formula; space group; case; functional; remark; result; experiment
copper molybdate-III; #2; point defect As_O (next to 1 Mo), 1-in-16 replacement; GGA-PBEsol; "not the ground state; doubtful: the cell isn't fully relaxed"; "density of states N(E) averaged over approximately E_F ± 0.4 eV 0.270 states/eV per atom; electron spin polarization in an energy window around E_F -6.72 %; total magnetic moment per cell 0.365 μ_B; largest on-site spin moment 0.074 μ_B"; -
Tl2SeBr6; I4/m; neutral Se-on-Br antisite (site 1 of 2), 36-atom cell; r2SCAN meta-GGA; -; "total magnetic moment per cell 1 μ_B; largest on-site spin moment 0.461 μ_B"; -
Np4SO3; Pm-3m; -; HSE06 hybrid DFT; doubtful: it includes the strain energy of another functional's geometry; energy of mixing ΔE_mix (reference states: NpS and NpO, both in space group Fm-3m) 128.8 meV/atom; -
Ru2NiCuAl2; P4mm; -; GGA-PBEsol; -; density of states N(E) averaged over approximately E_F ± 0.4 eV 0.912 states/eV per atom; -
Ca4BiTe2Br; I4/mmm; -; GGA-PBEsol; -; "calculated widest band gap in the vicinity of the Fermi level 0.940 eV; calculated energy gap between occupied and unoccupied states 0.940 eV"; -
trigonal In2Ga6Se7S; #156; point defect Va_Se^{0} (site 6 of 7), 48-atom simulation cell, with respect to the elemental phases; HSE06+D3(BJ); doubtful: it includes the strain energy of another functional's geometry; energy of formation 3.5 eV; -
trigonal PdNiAuIn2; #156; point defect Ni_Pd^{0} (next to 4 Au, 4 In and 3 Pd), supercell of 30 atoms; HSE12; -; density of states N(E) averaged over approximately E_F ± 0.4 eV 0.338 states/eV per atom; -
hexagonal La3Pt2CuIn3; #189; (10-10) surface plane, slab thickness = 13.3 Å; r²SCAN+SOC; -; vacuum work function 2.8 eV; -
trigonal RbLiSnF6; #149; -; GGA-PBEsol; -; "G_Hill 11.71 GPa; VRH Young's modulus 30.42 GPa; elastic stiffness constant C11 45.27 GPa; elastic stiffness constant C12 19.84 GPa; elastic stiffness constant C13 15.79 GPa"; -
tetragonal CsNa2CuO2; #139; -; DD-RSH-CAM; -; "calculated widest band gap in the vicinity of the Fermi level 5.201 eV; calculated energy gap between occupied and unoccupied states 5.201 eV"; -
spinel Mg2VO4; -; point defect P_O, 1-in-16 replacement; HSE06 hybrid DFT; doubtful: it includes the strain energy of another functional's geometry; substitution energy E_sub 6.6 eV; -
Hf3S2SeTe3; -; 2D sheet; DFT-LDA; doubtful; electron affinity (EA) 5.0 eV; -
hexagonal NaGaSi; #194; -; r2SCAN meta-GGA; -; reciprocal of the direction-averaged inverse hole effective mass 0.196 mₑ; -
barium hexafluorotitanate; -; thin (11-20)-oriented layer, thickness of about 7 Å, with substitution of the outermost F by Br; DFT-LDA; -; electron affinity (EA) 5.4 eV; -
tetragonal ordered Si0.25Ge0.75O2; #81; -; GGA-PBEsol; -; atomic volume 16 Å³ per atom; -
trigonal BaSrAg2Zn2; #164; -; r2SCAN meta-GGA; -; enthalpy of formation -0.3 eV/atom; -
Mn2NiAl3; P4/mmm; -; WC; -; net magnetization 0.8 μB per atom; -
Magnéli phase Ti6O11; -; point defect N_O (site 3 of 11), 1-in-22 replacement; HSE06 hybrid DFT; -; "total magnetic moment per cell 3 μ_B; largest on-site spin moment 0.626 μ_B"; -
monoclinic Ru2Rh3Pt2; #12; -; DFT-LDA; -; atomic volume 14 Å³ per atom; -
InGa4P5; I-4m2; (100) surface, 7.8 Å film; HSE06 hybrid DFT; -; "mean nearest-neighbour (NN) spacing 2.359 Å; film thickness measured between the outermost atomic centers 6.439 Å; shortest interatomic distance 2.325 Å"; -
trigonal CdZn2S3; #157; -; HSE06 hybrid DFT; -; enthalpy of formation -0.9 eV/atom; -
monoclinic MgY2F8; #12; (001) surface plane, slab thickness = 4.3 Å; GGA-PBEsol; -; ionization potential 9.4 eV; -
tetragonal niobium nitride; #109; -; r2SCAN meta-GGA; -; enthalpy of formation -1.3 eV/atom; NbN (phase not stated): formation enthalpy -246.7 kJ/mol (298 K)
orthorhombic Mo2IrRh; #25; point defect Rh_Mo^{0} (site 1 of 2), supercell of 32 atoms; r2SCAN meta-GGA; -; "mean outward NN displacement Δr around the defect -0.009 Å; largest host-atom relaxation distance 0.029 Å"; -
A15 Nb3Sn; Pm-3n; Y substituting for Nb, 1 in 24; HSEsol; -; density of states N(E) averaged over approximately E_F ± 0.4 eV 0.819 states/eV per atom; -
Sr4Mg3Ag; -; (110) film, about 11 Å thick (on the ordered crystal's own axes), with Eu for the outermost Sr; GGA-PBEsol; -; net magnetization 0.9 μB per atom; -
tetragonal Ba2Ag3Al4Sn; #115; point defect Va_Al^{0} (site 1 of 3), supercell of 30 atoms; r2SCAN meta-GGA; -; density of states N(E) averaged over approximately E_F ± 0.4 eV 0.510 states/eV per atom; -
orthorhombic K2Pd3Te4; #69; (001) surface plane, slab thickness = 13.5 Å; GGA-PBEsol; -; specific surface energy 0.1 J/m²; -
SrBe2PAs; I4mm; -; SevenNet-l3i5 (machine-learned potential); -; lowest zone-centre optic mode frequency (negative when imaginary) 84.67 1/cm; -
hexagonal tantalum; #194; (0001) surface plane, slab thickness = 9.3 Å; GGA-PBEsol; -; vacuum work function 3.4 eV; Ta (phase not stated): work function 4.1 eV (value at 0 K)
cubic NaPt3O4; #223; point defect C_O, 1-in-16 replacement; r²SCAN+D3(BJ)-ATM; -; substitution energy E_sub 2.7 eV; -
tetragonal TiPd4Ni3Ge4; #111; -; GGA-PBEsol; -; atomic volume 14 Å³ per atom; -